DFT results

compound  symmetry  functional  computed band gap [eV]
TlInCl2  Pmma  hybrid DFT (HSE06)  1.59